## HfZrO4 (Pc, monoclinic), complex formed by a W-on-Hf substitution and an Y-on-Zr substitution (W_Hf–Y_Zr), an ordered alloy, in its lowest form at each charge
DFT (r2SCAN) results
remark: not checked against measurements
defect relaxation volume in charge state -1 at E_F = E_VBM: 4.3 Å3
relaxation volume at charge -1, Fermi level at the bottom of the conduction band: 2.3 Å3

## bixbyite In2O3, complex formed by a Zn-on-In substitution and a Zn-on-In substitution (Zn_In–Zn_In), in its lowest form at each charge
DD-r2SCAN results
remark: the pair may not be bound; not checked against measurements
defect relaxation volume in charge state -2 at E_F = E_VBM: -5.4 Å3
relaxation volume at charge -2, Fermi level at the bottom of the conduction band: -16.8 Å3
lowest (most negative or least positive) strain derivative of the formation energy among defect orientations, (001) biaxial tension, charge state -2, Fermi level at the valence band maximum: 59 meV/%
maximum dE_f/dε over defect orientations for biaxial tensile strain in the (001) plane, q = -2, E_F at the VBM: 66 meV/%
minimum ∂E_form/∂ε over orientations, uniaxial tension along [110] with lateral relaxation, charge state -2, Fermi level at E_v: 11 meV/%
formation energy change per unit tensile strain under [110] uniaxial stress, highest value over orientations, q = -2, E_F at the valence band maximum: 30 meV/%

## sphalerite-type CdTe, complex formed by a P-on-Te substitution and an interstitial H atom (P_Te–H_i), in its lowest form at each charge
hybrid DFT (HSE06) results
remark: not checked against measurements
Ω_rel at q = 0: -3.1 Å3
slope of the defect formation energy versus biaxial strain in the (001) plane (tensile positive) for charge state 0: 5 meV/%
minimum ∂E_form/∂ε over orientations, uniaxial tension along [110] with lateral relaxation, charge state 0: -3 meV/%
dE_f/dε for uniaxial stress ∥ [110] (ε > 0 in tension, q = 0, max. over orientations): 8 meV/%

## zircon (ZrSiO4), interstitial Fe atom (Fe_i), in the lowest form on its migration path
DFT (r2SCAN) results
remark: not checked against measurements
defect relaxation volume in charge state +3 at E_F = E_VBM: 12.2 Å3
relaxation volume at charge +3, Fermi level at the bottom of the conduction band: 25.4 Å3

## zinc-blende GaP (F-43m), Mg on Ga's site next to S on P's site, in its lowest form at each charge
DFT (r2SCAN) results
remark: not checked against measurements
Ω_rel at q = 0: 7.2 Å3
slope of the defect formation energy versus biaxial strain in the (001) plane (tensile positive) for charge state 0: -45 meV/%
minimum ∂E_form/∂ε over orientations, uniaxial tension along [110] with lateral relaxation, charge state 0: -25 meV/%
dE_f/dε for uniaxial stress ∥ [110] (ε > 0 in tension, q = 0, max. over orientations): -19 meV/%

## zincblende ZnSe (F-43m, cubic), In-on-Zn substitution (In_Zn), in its lowest form at each charge
DFT (r2SCAN) results
remark: not checked against measurements
defect relaxation volume in charge state +1 at E_F = E_VBM: 15.0 Å3
relaxation volume at charge +1, Fermi level at the bottom of the conduction band: 25.5 Å3
linear strain dependence of the formation energy under in-plane biaxial tension on (001), defect charge +1, Fermi level pinned at the valence band edge: -50 meV/%
dE_f/dε (uniaxial stress ∥ [110], tensile ε > 0, q = +1, E_F = E_VBM): -25 meV/%

## C-type Y2O3, complex formed by a Hf-on-Y substitution and an O interstitial (Hf_Y–O_i), in its lowest form at each charge
DD-r2SCAN results
remark: not checked against measurements
defect relaxation volume in charge state -1 at E_F = E_VBM: -0.2 Å3
relaxation volume at charge -1, Fermi level at the bottom of the conduction band: -4.9 Å3
lowest (most negative or least positive) strain derivative of the formation energy among defect orientations, (001) biaxial tension, charge state -1, Fermi level at the valence band maximum: -3 meV/%
maximum dE_f/dε over defect orientations for biaxial tensile strain in the (001) plane, q = -1, E_F at the VBM: 6 meV/%
minimum ∂E_form/∂ε over orientations, uniaxial tension along [110] with lateral relaxation, charge state -1, Fermi level at E_v: -24 meV/%
formation energy change per unit tensile strain under [110] uniaxial stress, highest value over orientations, q = -1, E_F at the valence band maximum: 27 meV/%

## Cu3Al (Pmmn, orthorhombic), complex formed by an interstitial O atom and a Cu vacancy defect (O_i–Vac_Cu), vacancy on the 2b Cu site, with the a axis shorter than b
DFT (r2SCAN) results
relaxation volume V_rel calculated with a supercell of 192 lattice sites: 4.0 Å3
separation between the defect atom and its nearest Al neighbour: 1.81 Å
separation between the O defect and the vacancy center: 1.60 Å
Bader net charge of the oxygen atom forming the defect: -1.58 e

## diamond (C), complex formed by a substitutional S atom and a C interstitial (S_C–C_i), in its lowest form at each charge
hybrid DFT (HSE06) results
defect relaxation volume in charge state +2 at E_F = E_VBM: 16.4 Å3
relaxation volume at charge +2, Fermi level at the bottom of the conduction band: 18.1 Å3
lowest (most negative or least positive) strain derivative of the formation energy among defect orientations, (001) biaxial tension, charge state +2, Fermi level at the valence band maximum: -1091 meV/%
maximum dE_f/dε over defect orientations for biaxial tensile strain in the (001) plane, q = +2, E_F at the VBM: -605 meV/%
minimum ∂E_form/∂ε over orientations, uniaxial tension along [110] with lateral relaxation, charge state +2, Fermi level at E_v: -597 meV/%
formation energy change per unit tensile strain under [110] uniaxial stress, highest value over orientations, q = +2, E_F at the valence band maximum: -274 meV/%

## alpha-Al2O3, complex formed by a Ca-on-Al substitution and a Cl-on-O substitution (Ca_Al–Cl_O), in its lowest form at each charge
DD-r2SCAN results
remark: not checked against measurements
Ω_rel at q = 0: 22.0 Å3
slope of the defect formation energy versus biaxial strain in the (001) plane (tensile positive) for charge state 0: -710 meV/%
minimum ∂E_form/∂ε over orientations, uniaxial tension along [100] with lateral relaxation, charge state 0: -271 meV/%
dE_f/dε for uniaxial stress ∥ [100] (ε > 0 in tension, q = 0, max. over orientations): -223 meV/%

## beta-Si3N4, complex formed by a Hf-on-Si substitution and a P-on-Si substitution (Hf_Si–P_Si), in its lowest form at each charge
DFT (r2SCAN) results
remark: not checked against measurements
defect relaxation volume in charge state -1 at E_F = E_VBM: 12.9 Å3
relaxation volume at charge -1, Fermi level at the bottom of the conduction band: 10.6 Å3
linear strain dependence of the formation energy under in-plane biaxial tension on (001), defect charge -1, Fermi level pinned at the valence band edge: -364 meV/%
minimum ∂E_form/∂ε over orientations, uniaxial tension along [100] with lateral relaxation, charge state -1, Fermi level at E_v: -360 meV/%
formation energy change per unit tensile strain under [100] uniaxial stress, highest value over orientations, q = -1, E_F at the valence band maximum: 24 meV/%

## Cu (Fm-3m, cubic), complex formed by an interstitial C atom and a vacancy (C_i–Vac_Cu)
DFT (r2SCAN) results
relaxation volume V_rel calculated with a supercell of 216 lattice sites: 3.0 Å3
separation between the defect atom and its nearest Cu neighbour: 1.89 Å
separation between the C defect and the vacancy center: 1.56 Å
Bader net charge of the carbon atom forming the defect: -0.89 e

## periclase (MgO), complex formed by a Sc-on-Mg substitution and a Sc-on-Mg substitution (Sc_Mg–Sc_Mg), in its lowest form at each charge
DD-r2SCAN results
remark: not checked against measurements
Ω_rel at q = 0: 11.2 Å3

## MoN (Pnma, orthorhombic), He at a vacancy trap on the N sublattice, He next to 4 Mo and 3 N
DFT (r2SCAN) results
remark: rough, from a coarse k-mesh
relaxation volume ΔV_rel: 3.3 Å3

## zincblende GaSb (F-43m, cubic), complex formed by a Si-on-Sb substitution and a Sb vacancy defect (Si_Sb–Vac_Sb), in its lowest form at each charge
DFT (r2SCAN) results
remark: not checked against measurements
Ω_rel at q = 0: -29.3 Å3
(dE_f/dε_∥)_min over orientations, (001) biaxial strain, tension positive, q = 0: 80 meV/%
biaxial strain coefficient of the defect formation energy ((001) plane, tensile positive), highest value over all orientations, charge state 0: 171 meV/%
minimum ∂E_form/∂ε over orientations, uniaxial tension along [110] with lateral relaxation, charge state 0: 24 meV/%
dE_f/dε for uniaxial stress ∥ [110] (ε > 0 in tension, q = 0, max. over orientations): 142 meV/%

## cubic ZnS, complex formed by an Ag-on-Zn substitution and a Cl-on-S substitution (Ag_Zn–Cl_S), in its lowest form at each charge
DFT (r2SCAN) results
remark: not checked against measurements
defect relaxation volume in charge state +1 at E_F = E_VBM: 13.6 Å3
relaxation volume at charge +1, Fermi level at the bottom of the conduction band: 23.0 Å3
lowest (most negative or least positive) strain derivative of the formation energy among defect orientations, (001) biaxial tension, charge state +1, Fermi level at the valence band maximum: -85 meV/%
maximum dE_f/dε over defect orientations for biaxial tensile strain in the (001) plane, q = +1, E_F at the VBM: -38 meV/%
minimum ∂E_form/∂ε over orientations, uniaxial tension along [110] with lateral relaxation, charge state +1, Fermi level at E_v: -59 meV/%
formation energy change per unit tensile strain under [110] uniaxial stress, highest value over orientations, q = +1, E_F at the valence band maximum: -7 meV/%